Computed values

Tb-Ag-Sn compound TbAgSn (P6$_{3}$mc) / r2SCAN meta-GGA / states at the Fermi level 0.12 per eV per atom
Cu3Bi (P-3m1) / r2SCAN+rVV10 / states at the Fermi level 0.40 per eV per atom
Sr-Zn-In compound Sr$_{2}$ZnIn (P4/mmm) / r2SCAN meta-GGA / states at the Fermi level 0.40 per eV per atom
Zr-Au-Zn-Ga compound ZrAuZnGa (Pmmm) / r2SCAN meta-GGA / states at the Fermi level 0.44 per eV per atom
V-Mo-Cr compound V$_{2}$Mo$_{3}$Cr$_{4}$ (P-3m1) / r2SCAN meta-GGA / states at the Fermi level 0.53 per eV per atom
Rb6ZrF12 (R-3) / r2SCAN meta-GGA / states at the Fermi level 0.76 per eV per atom
Zr-Ni-Rh-Pd compound ZrNiRhPd (Pmmm) / r2SCAN meta-GGA / states at the Fermi level 0.65 per eV per atom
Na-Pd-Pb compound Na$_{2}$PdPb (C2/m) / r2SCAN meta-GGA / states at the Fermi level 0.42 per eV per atom